First-principles data

Formula; System; Method; Remark; Result
HCOOH* → COOH* + H* step on iridium(111) carrying 2.5 preadsorbed N,N'-dimethylacetamidinate (Me-amd) ligands per nm²; 1.61 nm² cell, Me-amd: N,N'-dimethylacetamidinate; harmonic transition-state theory on r2SCAN+rVV10//rev-vdW-DF2; the same calculation in rev-vdW-DF2 missed its lab check on clean surfaces' barriers; "log10 of the forward rate constant in s⁻¹ (200 °C) 5.8; log10 of the forward rate constant in s⁻¹ (300 °C) 6.8; log10 of the forward rate constant in s⁻¹ (400 °C) 7.4; log10 of the backward rate constant in s⁻¹ (300 °C, per site at unit coverages) 0.8"
the reaction HCOOH* → COOH* + H* on Rh(100); -; harmonic transition-state theory on optB88-vdW//rev-vdW-DF2; the same calculation in rev-vdW-DF2 missed its lab check on barriers; "log10 of the forward rate constant in s⁻¹ (200 °C) 9.2; log10 of the forward rate constant in s⁻¹ (300 °C) 9.6; log10 of the forward rate constant in s⁻¹ (400 °C) 9.9; log10 of the backward rate constant in s⁻¹ (300 °C, per site at unit coverages) 3.8; log10 of the reaction probability per collision from the gas (300 °C) -0.2"